Computed values

Within harmonic transition-state theory on optB88-vdW//rev-vdW-DF2, N₂O(ads) → NO(ads) + N(ads) on Ru(0001) at a PhEt precoverage of 1.3 nm⁻² (1.59 nm² cell, PhEt: ethylbenzene) (remark: the same calculation in rev-vdW-DF2 missed its lab check on clean surfaces' barriers) is found to have a log10(kf/s⁻¹) at 200 °C of 11.7, a log10(kf/s⁻¹) at 300 °C of 11.9, a log10(kf/s⁻¹) at 400 °C of 12.1, a lg(k_rev/s⁻¹) at 300 °C, site-normalised, unit coverages of -5.8 and a log10 of the reactive sticking probability at 300 °C, assuming no blocking by the layer of 0.0.

Within transition-state theory on optB88-vdW//r2SCAN+rVV10, the reaction O-H* + Si3H8 → O-SiH(SiH3)2* + H2 on a-SiO₂ with an OH site density of 4.1 sites/nm² (1.45 nm² periodic slab, gas held at 10 Pa) (remark: r2SCAN+rVV10 missed its lab check on sticking probabilities; one patch of a glass that a learned potential made; the slab has a lower form) is found to have a log₁₀ of the net reaction rate per surface site (s⁻¹) at 150 °C, side reactions ignored of -9.5, a log₁₀ of the net reaction rate per surface site (s⁻¹) at 250 °C, side reactions ignored of -7.9, a log₁₀ of the net reaction rate per surface site (s⁻¹) at 350 °C, side reactions ignored of -6.8 and a log₁₀ of the net reaction rate per surface site (s⁻¹) at 450 °C, side reactions ignored of -6.0.

Within HSE06 on r2SCAN geometries, an O atom (neighbours In at 2.09 Å (which has 4 O), In at 2.20 Å (6 O), In at 2.28 Å (5 O), In at 2.33 Å (6 O); 3.49 Å from the defect) at an O vacancy (charge +1; the missing O was bonded to 1 In, 1 Ga and 1 Zn; nearest metals Ga at 1.7 Å, In at 2.2 Å, Zn at 3.0 Å, Zn at 3.4 Å and Zn at 3.8 Å) in low-density amorphous InGaZnO₄ (5.24 g/cm³) (remark: a learned potential made the glass; this form is never the stable one in HSE06) is found to have a s-orbital spin population in the atom's PAW sphere of 0.003 electrons and a np↑ − np↓ within the atomic PAW sphere of 0.057 electrons.

A pair of substitutional tantalum (replacing copper) and interstitial nitrogen atoms in copper (#225) (separated by 4.11 Å, 1 host atom adjacent to both, 6 Cu around N, 108-site supercell) was studied in r²SCAN (remark: not checked against measurements; may not be converged with the k-mesh), where its E_bind (> 0 attractive, < 0 repulsive) equals 0.033 eV.

Diffusion of interstitial N in nickel monoaluminide (#221) (p(N₂) = 1 bar, dilute-solution approximation, compound formation neglected) was studied in r2SCAN+rVV10 + harmonic transition-state theory on rescaled r2SCAN geometries and vibrations (remark: not checked against measurements), where its log10 P (permeability in atoms/m/s, T = 100 °C) equals -7.5, its log10 P (permeability in atoms/m/s, T = 400 °C) equals 3.9 and its log10 P (permeability in atoms/m/s, T = 800 °C) equals 9.2.

N on O's site in amorphous In-Ga-Zn oxide (In:Ga:Zn = 4:2:3) (mean over sites) was studied in HSE06 (relaxed in HSE06) (remark: a learned potential made the glass; not checked against measurements, and a related check on crystals missed; the RPA puts such levels lower in energy), where its (-/+) CTL below the CBM equals 0.78 eV.

The reaction N (adatom) + Ge (top layer) → N (top layer) + Ge (adatom) (incorporation of an adatom) on clean Si(001)-2×1, with its top layer of Ge (calculated in a cell of 2.36 square nanometers) was studied in HSE06-D3(BJ)//r2SCAN+rVV10 (remark: its k-points omit Γ, so the gap may be too wide), where its calculated gap of the thin slab with its surface states (with N as an adatom) equals 0.57 eV, its highest occupied level of the slab (with N as an adatom, relative to vacuum) equals -5.19 eV, its lowest unoccupied level of the slab (with N as an adatom, relative to vacuum) equals -4.62 eV, its calculated gap of the thin slab with its surface states (with N in the top layer, and the Ge atom that it displaced as an adatom nearby) equals 1.02 eV, its highest occupied level of the slab (with N in the top layer, and the Ge atom that it displaced as an adatom nearby, relative to vacuum) equals -5.17 eV and its lowest unoccupied level of the slab (with N in the top layer, and the Ge atom that it displaced as an adatom nearby, relative to vacuum) equals -4.15 eV.

Within r2SCAN+rVV10, the etch step *MoI3 + *I → MoI4(g) (the Mo is an adatom, and takes I from the terrace) on (110) surface of molybdenum carrying 3.6 I per nm² on the terrace (simulation cell with a 1.12 nm² cross-section parallel to the surface) is found to have a r(Mo-I) at the TS, bond formed of 3.80 Å, a Mo–I separation at the saddle point (shortest of 3 bonds broken in the reaction) of 2.75 Å, a Mo–I separation at the saddle point (longest of 3 bonds broken in the reaction) of 3.64 Å and a ν_imag of the transition state (lower bound) of 43 cm-1.

Within HSE06, the Nᵢ-Nᵢ complex in wurtzite gallium mononitride (charge-state-specific ground-state geometry) (remark: not checked against measurements) is found to have a shift of the defect formation energy on -1.5% hydrostatic volume change, q = +1, Fermi level pinned at the valence band maximum of 369 meV, a shift of the defect formation energy on +1.5% hydrostatic volume change, q = +1, Fermi level pinned at the valence band maximum of -357 meV, a change in defect formation energy at -2% biaxial strain in the (001) plane for charge state +1, with the Fermi level at the VBM of 1212 meV, a change in defect formation energy at +2% biaxial strain in the (001) plane for charge state +1, with the Fermi level at the VBM of -1010 meV, a change in defect formation energy at -1% strain under uniaxial stress along [100] for charge state +1, most favorable orientation, Fermi level at the VBM of 76 meV and a change in defect formation energy at +1% strain under uniaxial stress along [100] for charge state +1, most favorable orientation, Fermi level at the VBM of -245 meV.

Within rev-vdW-DF2, an overlayer of bromine adatoms on the ZrSi₂(021) slab terminated by Si (bulk axes c < a < b) (0.92 nm² of surface per periodic cell) is found to have a work function at a coverage of 4.4 per nm² of 4.90 eV, a Δq_Bader per adsorbate (mean, negative for electron gain) at 4.4 nm⁻² of -0.60 e, a work function at a coverage of 5.5 per nm² of 4.78 eV, a Δq_Bader per adsorbate (mean, negative for electron gain) at 5.5 nm⁻² of -0.58 e, a work function at a coverage of 6.6 per nm² of 4.89 eV and a Δq_Bader per adsorbate (mean, negative for electron gain) at 6.6 nm⁻² of -0.57 e.

the gas-phase dissociative electron attachment e⁻ + LaCl2(SMe) → LaCl2⁻ + SMe was studied in PBE0-D3(BJ)//ωB97X-D3(BJ) (remark: not checked against measurements), where its 0 K thermochemical limit for the reaction equals 2.54 eV.

Within B2GP-PLYP-D3(BJ)//ωB97X-D3(BJ), the gas-phase dissociative ionization e⁻ + GaH2Me → GaHMe⁺ + H + 2 e⁻ (remark: not checked against measurements) is found to have a 0 K thermochemical limit for the reaction of 9.73 eV.

Within r2SCAN+rVV10, the reaction In(CH3)3(g) + H* → In(CH3)2* + CH4(g) (exchange with a surface group; the molecule's C atom bonds to the surface group's H atom, and the rest of the molecule stays on the surface) at a surface N atom on H-terminated AlN(000-1) (0.75 ML H coverage, 1.00 nm² surface cell) is found to have a ΔE_ZPE of the intrinsic activation barrier (adsorbed state → TS) of -0.14 eV, a change in the transition-state energy on including ZPE, versus separated reactants of -0.08 eV, a zero-point vibrational contribution to ΔE_ads in the pre-reaction state of 0.06 eV and a ZPE(separated products) − ZPE(separated reactants) of 0.00 eV.

Within HSE06, wurtzite Al0.67Sc0.33N with Be on 18.8% of the cation sites and compensating vacancies on 6.25% of the N sites (stress-free, one quasi-random Al23Sc16Be9N45 cell) is found to have an open-circuit longitudinal sound velocity along the c axis of 8.43 km/s.

Within r²SCAN, an In atom (with a share of the trapped electrons; neighbours O at 2.08, 2.16, 2.35 and 2.42 Å; nearest metal Ga at 2.67 Å; 1.68 Å from the defect) at an O vacancy (charge 0; the missing O was bonded to 1 In and 1 Ga; nearest metals Ga at 1.6 Å, In at 1.7 Å, Ga at 2.8 Å, Zn at 3.0 Å and Ga at 3.7 Å) in amorphous InGaZnO_x (In/Ga/Zn molar ratio 1/4/1) (remark: such values missed their lab check, which had only other elements; a learned potential made the glass) is found to have a C_Q(¹¹⁵In) of -369 MHz and an asymmetry parameter of the nuclear quadrupole interaction of 0.64.

Within r2SCAN+rVV10, a free-standing (100) slab of polar orthorhombic (Pca21) HfO₂ with 6 cation layers (polar axis: c, adsorbed HF: 1 per face, cell area: 25 Å²) (remark: not checked against measurements) is found to have a distance between cation planes 1 and 2, counting inward from the surface (average of top and bottom faces) of 2.620 Å, a distance between cation planes 2 and 3, counting inward from the surface (average of top and bottom faces) of 2.620 Å and a distance between cation planes 3 and 4, counting inward from the surface (average of top and bottom faces) of 2.618 Å.

Al on Si's site next to B on Si's site in diamond cubic Si (Fd-3m) (in its lowest form at each charge) was studied in r²SCAN (remark: the pair may not be bound), where its (2-/-) CTL above the VBM equals 0.32 eV, its d(ET − EV)/dp, -1/-2 level equals -5 meV/GPa and its linear pressure coefficient of E_CBM − ε(-1/-2) equals -13 meV/GPa.

Within CCSD(T)//ωB97X-D3(BJ), the gas-phase reaction Si(CH3)3(OCH3) + Si(O)(OSiH3)3 → Si(CH3)3(OCH2) + Si(OH)(OSiH3)3 (second reactant: a molecular model of a non-bridging oxygen, which is an Si-O radical; surface modeled: silica) (remark: not checked against measurements) is found to have an enthalpy of reaction at 298 K of -114.8 kJ/mol.

Within HSE06, amorphous indium gallium zinc oxide (In:Ga:Zn = 1:3:2 in atomic ratio) with interstitial chlorine (at a site where it rests at charge -1 as a chloride ion, with Cl bonded to Zn at 2.37 Å, Ga at 2.60 Å, In at 2.89 Å, Fermi level at the conduction band minimum, against ½Cl2) (remark: a learned potential made the glass; not checked against measurements; one site in one model) is found to have a charged-state formation energy (q = -1) of -1.39 eV.

the aqueous cleavage of the Si-N bond of Si(NH2)3-NHSiH3 (a cluster model of silicon nitride) by NH2OH (by its O) (associative pathway, 3 additional explicit waters, etchant concentration 1 mol/L) was studied in ωB97M-V/C-PCM//B3LYP-D4 (remark: this method missed its lab check; in ωB97M-V/SMD it lies below a neighboring minimum, so is no barrier from that side), where its relative Gibbs energy of TS2 (hydrogen transfer, 25 °C, separated reactants as zero) equals 69.4 kJ/mol.

an extra Si atom in amorphous Ti42Si8N50 (relaxed from the largest voids, mean over sites) was studied in r²SCAN (remark: a learned potential made the glass), where its net Bader charge on Si at the saddle point of the lowest-barrier jump equals 0.55 e, its Bader volume of Si at the saddle point of the lowest-barrier hop equals 16.7 Å^3, its on-site magnetic moment of silicon at the saddle point of the lowest-activation-energy hop equals 0.0 Bohr magnetons and its minimum Si–neighbour separation at the saddle point of the most facile hop equals 1.90 Å.

Within r2SCAN+rVV10, pyridine* on clean Ti(0001) (non-dissociative adsorption, θ = 0.84 nm⁻²) (remark: this method missed its lab check; the slab's magnetism is unchecked; the slab's magnetism is probably much exaggerated) is found to have an energy of adsorption, negative when adsorption is favorable of -5.21 eV.

Ge(C) in 4H-carborundum (#186) (substitution at the 2b Wyckoff site, 4-fold coordinated by silicon, mean distance 1.88 Å, chemical potentials set to those of the pure elements) was studied in HSE06 (remark: not checked against measurements), where its defect formation energy at mid-gap equals 4.60 eV, its favoured charge state with the Fermi energy at the middle of the band gap equals 0.00 e, its defect formation energy at the valence band maximum (q = +2) equals 4.18 eV, its defect formation energy at the valence band maximum (q = +1) equals 4.20 eV and its defect formation energy at the valence band maximum (q = 0) equals 4.60 eV.

t-phase (P42/nmc) ZrO₂ containing 12.5 at.% Y on a cation basis and compensating V_O on 3.12% of the O sites, with Y successively filling adjacent cation planes parallel to (001) of the polar phase (relaxed lattice, Zr₂₈Y₄O₆₂ simulation cell) was studied in HSE06 (remark: the same calculation in r2SCAN+rVV10 missed its lab check; the tetragonal cell is distorted, and is tetragonal only on average; the cell is held, and may deform if free), where its mean strain-clamped static permittivity, electronic plus ionic equals 32.7, its lowest principal static κ at fixed strain equals 26.8, its ε2^S (static, ε1^S ≤ ε2^S ≤ ε3^S, principal values) equals 33.3 and its maximum principal static dielectric constant, strain-clamped equals 37.9.

ScSi (Cmcm) (0.2 at.% excess Sc) was studied in RPBE + dilute-defect thermodynamics (remark: the same calculation in r2SCAN missed its lab check on diffusion in compounds; a lower path may exist), where its Q_eff for Si vacancy-mediated diffusion, ∥ b, 300 °C (E_f + Em) equals 4.12 eV, its Q_eff ∥ b (300 °C, Si antisite-vacancy pair, formation + migration) equals 10.96 eV, its effective activation energy for divacancy-mediated diffusion along the b axis at 300 °C (formation + migration) equals 5.06 eV and its sum of effective formation and migration energies for Si interstitial diffusion along b at 300 °C equals 6.32 eV.

Within r2SCAN+rVV10//rev-vdW-DF2, the reaction Mo(N(CH3)2)2(NH2)* → Mo(N(CH3)2)(NH2)* + N(CH3)2* on Mo/N-terminated β-Mo2N(001) (remark: the same calculation in rev-vdW-DF2 missed its lab check) is found to have an intrinsic activation energy of the surface step, from the adsorbed reactant of 0.41 eV.

The reaction SiH4(g) → SiH3* + H* (dissociative adsorption) at the two atoms of one dimer (bare Si and bare Si) on clean Si(001)-2×1, with one As atom just under the site (2.36 nm² cell) was studied in r2SCAN+rVV10 (remark: this method missed its lab check on barriers), where its ΔE‡ (from the adsorbed state) equals 0.34 eV, its transition-state energy relative to the separated reactants equals -0.04 eV, its reverse reaction barrier equals 2.04 eV and its overall kinetic barrier (largest cumulative energy climb between any state and a later one) equals 0.34 eV.

Within r2SCAN ΔSCF, an O atom (bonded to 3 Zr at 2.06 to 2.21 Å; 4.3 Å into the amorphous ZrO2 from the electrode's outer plane) in a stack of non-crystalline ZrO₂ confined between the (001) faces of two TiN electrodes (remark: atoms' shifts narrowly missed their lab check; one small model of the interface; the stack has a lower, rebuilt form; the shift's zero is unsure by a few tenths of an eV) is found to have an O 1s XPS chemical shift referenced to the average binding energy of amorphous ZrO₂ sites 3 to 5.5 Å from the metal of 0.12 eV.

Within r2SCAN-D4//ωB97X-D3(BJ), the ionizing electron–Nb(SH)₅ collision producing Nb(SH)₄ + SH⁺ + 2e in the gas phase (remark: not checked against measurements) is found to have a 0 K thermochemical limit for the reaction of 12.43 eV.

the Σ39 (752)[-111] symmetric tilt grain boundary in CsCl-type IrAl was studied in r²SCAN, where its largest cavity radius, center to nearest nucleus equals 2.10 Å.

Within HSE06, carbon in place of silicon close to where SiO₂ meets the polar surfaces of the 4H polytype of SiC (0.8 Å into the 4H-SiC from interface 1, the Si face, (0001), of 4H-SiC against SiO2, at a site bonded to 3 C + 1 O) (remark: one site in one model; a metastable level; not converged with the cell's size; this method missed its lab check) is found to have an Et − Ev (-1/-2), 4H-SiC of 2.97 eV, an ε(-1/-2) relative to the conduction band minimum of 4H-SiC, measured downward of 0.17 eV, a Fermi level above the amorphous SiO₂ VBM at which charge states -1 and -2 have equal formation energy of 5.14 eV and an E_CBM(a-SiO₂) − ε(-1/-2) of 2.33 eV.

rutile TiO₂ with 2 Ti replaced by Al and 2 O by Cl in a supercell of 8 formula units (minimum-energy configuration among those examined, no residual stress, sp. gr. Cm) was studied in DD-PBE0 on r2SCAN+rVV10 geometries (remark: not checked against measurements), where its calculated energy gap equals 3.90 eV.